DFT results

Within DFT (PBEsol), Li$_{2}$CrO$_{2}$ (P$\bar{3}$m1, no. 164) (remark: not the ground state) is found to have a net magnetic moment μ of 0.6 μ_B/atom.